With r2SCAN meta-GGA, we obtain for Y3Ag2Al7 (R-3m) an electric field gradient V_zz at Ag of -2.85 ×10²¹ V/m² and an EFG asymmetry (Ag) of 0.00.